Simulation summary

Crystal	Symmetry	Theory	Remark	Energy of mixing ΔE_mix (reference states: CsAlTe2 and KAlTe2, both in space group C2/c) [meV per atom]
CsKAl2Te4	C2	PBEsol	doubtful: the cell and its end members may not have kept one structure	10.79